{"formula": "tetragonal LaFeSi3", "sg": "I4mm", "case": "(1 0 0) surface plane, 4.1 Å thick film", "xc": "r2SCAN+rVV10", "net magnetic moment [μB per atom]": 0.56}
{"formula": "tetragonal VMo7", "sg": "P4/mmm", "case": "tantalum-on-vanadium substitution, site fraction 1/4", "xc": "vdW-DF3-opt1", "remark": "doubtful: it includes the strain energy of another functional's geometry", "substitution energy [eV]": -0.02}
{"formula": "monoclinic YbAu4", "sg": "C2/m", "xc": "GGA-PBEsol", "remark": "doubtful: two programs disagree under PBEsol", "density of states within about 0.4 eV of the Fermi level [states/eV per atom]": 3.218}
{"formula": "Ti5Mo", "sg": "P-1", "case": "neutral Ti vacancy (13-fold site), 36-atom cell, Mo-rich", "xc": "HSE", "remark": "doubtful: it includes the strain energy of another functional's geometry", "formation energy [eV]": 2.77}